Simulation summary

trigonal Co$_5$Pt$_3$Ni$_6$ (space group No. 156) | HSE (remark: doubtful: it includes the strain energy of another functional's geometry) | E$_f$ -0.1 eV/atom